- bixbyite In2O3, P_{O}, charge state +1, P relaxed off-center: r2SCAN meta-GGA displacement of P from the lattice site 0.98 Å